{"compound": "bare Ni(111)", "system": "ordered monolayer of the phosphonic acid C12H11O3P (R-PO(OH)2 → RPO3H* + ½ H2, R = biphenyl-4-yl), 3.85 molecules per nm², 2 per cell", "method": "optB88-vdW on rev-vdW-DF2 geometries", "remark": "not checked against measurements; noisy by about 0.05 eV", "work function of the surface without the monolayer [eV]": 5.39}
{"compound": "bare Ti(0001)", "system": "ordered monolayer of the amine C18H39N (R-NH2 → RNH2*, R = octadecyl), 3.85 molecules per nm², 2 per cell", "method": "rev-vdW-DF2", "remark": "not checked against measurements; r2SCAN+rVV10's magnetism here may be an artefact", "work function of the surface without the monolayer [eV]": 4.58}
{"compound": "bare Re(0001)", "system": "ordered monolayer of the thiol C6H6S (R-SH → RS* + ½ H2, R = phenyl), 3.81 molecules per nm², 2 per cell", "method": "rev-vdW-DF2", "remark": "not checked against measurements", "work function of the surface without the monolayer [eV]": 5.28}
{"compound": "clean Ag(111) single-crystal surface", "system": "ordered monolayer of the phosphonic acid C6H7O3P (R-PO(OH)2 → RPO3H* + ½ H2, R = phenyl), 4.63 molecules per nm², 2 per cell", "method": "optB88-vdW on rev-vdW-DF2 geometries", "remark": "not checked against measurements; noisy by about 0.05 eV", "work function of the surface without the monolayer [eV]": 4.79}
{"compound": "bare Ru(0001)", "system": "ordered monolayer of C6H6O (R-OH → RO* + ½ H2, R = phenyl), 3.97 molecules per nm², 2 per cell", "method": "r²SCAN+rVV10 on rev-vdW-DF2 geometries", "remark": "not checked against measurements", "work function of the surface without the monolayer [eV]": 5.18}
{"compound": "bare CoSi2(111), ending in a Si-Co-Si trilayer", "system": "ordered monolayer of the thiol C4H10S (R-SH → RS* + ½ H2, R = butyl), 3.28 molecules per nm², 2 per cell", "method": "optB88-vdW on rev-vdW-DF2 geometries", "remark": "not checked against measurements; noisy by about 0.05 eV", "work function of the surface without the monolayer [eV]": 5.31}
{"compound": "clean Cu(110) single-crystal surface", "system": "ordered monolayer of the amine C6H7N (R-NH2 → RNH2*, R = phenyl), 3.72 molecules per nm², 1 per cell", "method": "BEEF-vdW on rev-vdW-DF2 geometries", "remark": "not checked against measurements", "work function of the surface without the monolayer [eV]": 4.66}
{"compound": "clean Al(111) single-crystal surface", "system": "ordered monolayer of the alkyne C6H10 (R-C≡CH → RCC* + ½ H2, R = butyl), 3.63 molecules per nm², 1 per cell", "method": "rev-vdW-DF2", "remark": "not checked against measurements", "work function of the surface without the monolayer [eV]": 4.25}
{"compound": "clean Pd(111) single-crystal surface", "system": "ordered monolayer of the phosphonic acid C12H27O3P (R-PO(OH)2 → RPO3H* + ½ H2, R = dodecyl), 4.36 molecules per nm², 2 per cell", "method": "BEEF-vdW on rev-vdW-DF2 geometries", "remark": "not checked against measurements; r2SCAN+rVV10's magnetism here may be an artefact", "work function of the surface without the monolayer [eV]": 5.48}
{"compound": "pristine (100) face of TiN", "system": "ordered monolayer of C6H6O (R-OH → RO* + ½ H2, R = phenyl), 3.74 molecules per nm², 1 per cell", "method": "optB88-vdW on rev-vdW-DF2 geometries", "remark": "not checked against measurements; noisy by about 0.05 eV", "work function of the surface without the monolayer [eV]": 3.20}
{"compound": "bare Ir(111)", "system": "ordered monolayer of the thiol C6H6S (R-SH → RS* + ½ H2, R = phenyl), 5.24 molecules per nm², 2 per cell", "method": "rev-vdW-DF2", "remark": "not checked against measurements", "work function of the surface without the monolayer [eV]": 5.79}
{"compound": "clean Ta(110) single-crystal surface", "system": "ordered monolayer of the amine C8H19N (R-NH2 → RNH2*, R = octyl), 5.21 molecules per nm², 2 per cell", "method": "optB88-vdW on rev-vdW-DF2 geometries", "remark": "not checked against measurements; noisy by about 0.05 eV", "work function of the surface without the monolayer [eV]": 4.99}